| crystal | case | functional | remark | result |
|---|---|---|---|---|
| the reaction Rh(C2H4)2(acac)* → Rh(CH3C(O)CHC(CH2)O)(C2H4)2* + H* on Rh(211) precovered with 11.2 B per nm² | 1.78 nm² cell, acac: acetylacetonate | optB88-vdW//rev-vdW-DF2 | the same calculation in rev-vdW-DF2 missed its lab check on clean surfaces' barriers | activation barrier from the adsorbed reactant 0.79 eV; energy of the transition state relative to the gas-phase reactant -2.02 eV |
| surface reaction CH3CH(CH2)N_ads → CH3CH(CH)N_ads + H_ads on CoSi2(110), Co/Si termination | - | rev-vdW-DF2 | this method missed its lab check | activation barrier from the adsorbed reactant 0.44 eV |